## C₃N₇O₃Rb (space group #29)
r²SCAN results
mean Bader atomic volume of rubidium: 26.9 Å^3
mean Bader atomic volume of carbon: 7.2 Å^3
mean Bader atomic volume of oxygen: 14.9 Å^3
mean Bader atomic volume of nitrogen: 13.7 Å^3

## V8Mo4Cr (space group C2/m)
r²SCAN results
mean Bader atomic volume of vanadium: 11.7 Å^3
mean Bader atomic volume of molybdenum: 18.0 Å^3
mean Bader atomic volume of chromium: 13.2 Å^3

## La3CO2 (space group Immm)
r²SCAN results
mean Bader atomic volume of lanthanum: 20.8 Å^3
mean Bader atomic volume of carbon: 18.9 Å^3
mean Bader atomic volume of oxygen: 14.5 Å^3

## BiBr₆Rh (space group #5)
r2SCAN+rVV10 results
mean Bader atomic volume of bismuth: 22.1 Å^3
mean Bader atomic volume of rhodium: 14.7 Å^3
mean Bader atomic volume of bromine: 34.8 Å^3

## CuPtS₂ (space group #53)
r²SCAN results
mean Bader atomic volume of copper: 13.2 Å^3
mean Bader atomic volume of platinum: 21.7 Å^3
mean Bader atomic volume of sulfur: 19.1 Å^3

## Pt (space group I4/mmm)
r²SCAN results
mean Bader atomic volume of platinum: 16.3 Å^3

## Sr3CeTi4O12 (space group Pm)
r2SCAN+U results
mean Bader atomic volume of strontium: 15.5 Å^3
mean Bader atomic volume of cerium: 17.0 Å^3
mean Bader atomic volume of titanium: 6.8 Å^3
mean Bader atomic volume of oxygen: 12.4 Å^3

## CoFe₆Rh (space group #123)
r²SCAN results
mean Bader atomic volume of iron: 11.3 Å^3
mean Bader atomic volume of cobalt: 12.2 Å^3
mean Bader atomic volume of rhodium: 16.4 Å^3

## Ga₃SeTe₄Y₈ (space group #166)
r2SCAN+rVV10 results
mean Bader atomic volume of yttrium: 17.1 Å^3
mean Bader atomic volume of gallium: 35.4 Å^3
mean Bader atomic volume of tellurium: 39.9 Å^3
mean Bader atomic volume of selenium: 33.0 Å^3

## chromium(IV) fluoride (space group #15)
r2SCAN+U+rVV10 results
mean Bader atomic volume of chromium: 6.5 Å^3
mean Bader atomic volume of fluorine: 13.0 Å^3

## NiRhScSn (space group #216)
r²SCAN results
mean Bader atomic volume of scandium: 10.0 Å^3
mean Bader atomic volume of nickel: 14.8 Å^3
mean Bader atomic volume of rhodium: 20.0 Å^3
mean Bader atomic volume of tin: 18.4 Å^3

## LiHgBr3 (space group Cmc21)
r2SCAN+rVV10 results
mean Bader atomic volume of lithium: 4.0 Å^3
mean Bader atomic volume of mercury: 24.2 Å^3
mean Bader atomic volume of bromine: 36.1 Å^3

## GaIrTiZn (space group #216)
r²SCAN results
mean Bader atomic volume of titanium: 9.6 Å^3
mean Bader atomic volume of iridium: 22.5 Å^3
mean Bader atomic volume of zinc: 12.5 Å^3
mean Bader atomic volume of gallium: 12.8 Å^3

## Rb₂C₆O₄Br₂·2H₂O (space group #14)
r2SCAN+rVV10 results
mean Bader atomic volume of rubidium: 25.5 Å^3
mean Bader atomic volume of hydrogen: 1.8 Å^3
mean Bader atomic volume of carbon: 8.1 Å^3
mean Bader atomic volume of oxygen: 17.1 Å^3
mean Bader atomic volume of bromine: 32.3 Å^3

## barium carbodiimide (space group #152)
r²SCAN results
mean Bader atomic volume of barium: 25.0 Å^3
mean Bader atomic volume of carbon: 6.7 Å^3
mean Bader atomic volume of nitrogen: 17.4 Å^3

## LaAg2Al (space group P63/mmc)
r²SCAN results
mean Bader atomic volume of lanthanum: 23.9 Å^3
mean Bader atomic volume of silver: 25.3 Å^3
mean Bader atomic volume of aluminum: 17.5 Å^3

## C₁₂H₁₄Cl₂Te (space group #2)
r2SCAN+rVV10 results
mean Bader atomic volume of carbon: 11.2 Å^3
mean Bader atomic volume of hydrogen: 6.8 Å^3
mean Bader atomic volume of tellurium: 22.5 Å^3
mean Bader atomic volume of chlorine: 32.4 Å^3

## Cs2CuCl7 (space group I4/mmm)
r2SCAN+rVV10 results
mean Bader atomic volume of cesium: 38.0 Å^3
mean Bader atomic volume of copper: 10.2 Å^3
mean Bader atomic volume of chlorine: 28.3 Å^3

## stibnite diantimony trisulfide
r2SCAN+rVV10 results
mean Bader atomic volume of antimony: 21.9 Å^3
mean Bader atomic volume of sulfur: 26.6 Å^3

## C₁₂H₃₄Cl₂N₂O₂ (space group #2)
r2SCAN+rVV10 results
mean Bader atomic volume of carbon: 8.8 Å^3
mean Bader atomic volume of hydrogen: 5.6 Å^3
mean Bader atomic volume of oxygen: 19.8 Å^3
mean Bader atomic volume of nitrogen: 7.3 Å^3
mean Bader atomic volume of chlorine: 34.6 Å^3

## SrCa8Sb6 (space group R-3)
r2SCAN+rVV10 results
mean Bader atomic volume of strontium: 21.5 Å^3
mean Bader atomic volume of calcium: 16.6 Å^3
mean Bader atomic volume of antimony: 60.1 Å^3

## Ca₂K₂O₆W (space group #12)
r²SCAN results
mean Bader atomic volume of potassium: 19.6 Å^3
mean Bader atomic volume of calcium: 11.8 Å^3
mean Bader atomic volume of tungsten: 8.8 Å^3
mean Bader atomic volume of oxygen: 16.4 Å^3

## CSbSc₄Sn (space group #63)
r²SCAN results
mean Bader atomic volume of scandium: 11.9 Å^3
mean Bader atomic volume of tin: 41.8 Å^3
mean Bader atomic volume of carbon: 16.6 Å^3
mean Bader atomic volume of antimony: 41.2 Å^3

## Cu₂Se₄Tl₂U (space group #12)
r2SCAN+rVV10 results
mean Bader atomic volume of thallium: 29.9 Å^3
mean Bader atomic volume of copper: 13.7 Å^3
mean Bader atomic volume of uranium: 20.3 Å^3
mean Bader atomic volume of selenium: 28.5 Å^3

## La6As2TeS3 (space group C2/m)
r2SCAN+rVV10 results
mean Bader atomic volume of lanthanum: 23.2 Å^3
mean Bader atomic volume of arsenic: 34.7 Å^3
mean Bader atomic volume of tellurium: 39.2 Å^3
mean Bader atomic volume of sulfur: 29.4 Å^3

## BrClOOs (space group #44)
r2SCAN+rVV10 results
mean Bader atomic volume of osmium: 13.9 Å^3
mean Bader atomic volume of oxygen: 12.4 Å^3
mean Bader atomic volume of bromine: 27.5 Å^3
mean Bader atomic volume of chlorine: 24.1 Å^3

## CuF₆Ru (space group #2)
r2SCAN+U results
mean Bader atomic volume of copper: 9.0 Å^3
mean Bader atomic volume of ruthenium: 10.4 Å^3
mean Bader atomic volume of fluorine: 13.3 Å^3

## Pd₃Zr₂ (space group #63)
r²SCAN results
mean Bader atomic volume of zirconium: 13.7 Å^3
mean Bader atomic volume of palladium: 20.5 Å^3

## InLaSr (space group #62)
r²SCAN results
mean Bader atomic volume of strontium: 23.2 Å^3
mean Bader atomic volume of lanthanum: 30.5 Å^3
mean Bader atomic volume of indium: 51.2 Å^3

## AlCCrY₂ (space group #123)
r²SCAN results
mean Bader atomic volume of yttrium: 16.1 Å^3
mean Bader atomic volume of chromium: 17.6 Å^3
mean Bader atomic volume of aluminum: 31.8 Å^3
mean Bader atomic volume of carbon: 15.7 Å^3

## ordered Cd₀.₇₅Zn₀.₂₅Te (space group #121)
r2SCAN+rVV10 results
mean Bader atomic volume of cadmium: 24.4 Å^3
mean Bader atomic volume of zinc: 17.1 Å^3
mean Bader atomic volume of tellurium: 43.1 Å^3

## ZrTaGa (space group Fmmm)
r²SCAN results
mean Bader atomic volume of zirconium: 15.7 Å^3
mean Bader atomic volume of tantalum: 20.6 Å^3
mean Bader atomic volume of gallium: 18.6 Å^3